Computed values

When Na2PtC2 [P-3m1] (at 300 kelvin) is calculated with r²SCAN, the frequency ω at which the normalized cumulative κL reaches 50% is 61 cm⁻¹ and the frequency ω at which the normalized cumulative κL reaches 90% is 487 cm⁻¹. When Li2GaAlSe4 [I-4] (at 300 K) is calculated with r²SCAN, the median heat-carrier MFP is 130 nm, the median group velocity of heat-carrying phonons is 2.2 km s⁻¹ and the median τ of heat-carrying phonons is 51 ps. We ran r2SCAN+SOC on electrons in the conduction band of In2GaAs3 [I-4m2] (remark: The undoped crystal's own electrons and holes change the coefficient by 10 μV/K or more up to 10¹⁸ per cm³ at 600 K and up to 10¹⁸ at 900 K, and the second set's often at heavier doping and lower temperature too. Those values hang on the gap, and on giving electrons and holes the same relaxation time. r2SCAN usually makes a gap too narrow. HSE06 gives these bands a gap of 0.49 eV) and found that its 600 K Seebeck coefficient when doped to 1e+18 carriers per cubic centimeter is -140 μV/K and its 600 K Seebeck coefficient when doped to 1e+19 carriers per cubic centimeter is -66 μV/K. When Cu8GeS6 [Pmn21] is calculated with r²SCAN, the highest LO frequency of the IR-active modes is 460 cm⁻¹. When SrAu2SnSe4 [I222] is calculated with r2SCAN+SOC (remark: The undoped crystal's own electrons and holes change the coefficient by 10 μV/K or more up to 10¹⁸ per cm³ at 900 K, and the second set's often at heavier doping and lower temperature too. Those values hang on the gap, and on giving electrons and holes the same relaxation time. r2SCAN usually makes a gap too narrow. HSE06 gives these bands a gap of 1.28 eV), the intrinsic carrier concentration at 600 K is 7e+15 cm⁻³ and the intrinsic carrier concentration at 900 K is 3.2e+17 cm⁻³. When holes in Cu2O [Fd-3m] is calculated with HSE06+SOC, the peak relaxation-time-normalized power factor at 300 K with S at least 100 μV K⁻¹ in absolute value is 6.3 ×10¹⁰ W/(m K² s). We ran r²SCAN on half-Heusler ZrNiSn [F-43m] and found that its elastic constant C11 is 257 GPa, its elastic constant C12 is 69.6 GPa and its elastic constant C44 is 73.5 GPa. When LuSBr [Pmmn] is calculated with r2SCAN+rVV10 and r2SCAN, the αe is 2.10, the electron polaron binding energy is 63 meV, the effective mass of the electron polaron is 0.95 m_e, the Frohlich coupling strength for holes is 2.10, the stabilisation energy of the hole polaron is 63 meV and the hole polaron effective mass is 0.98 m_e.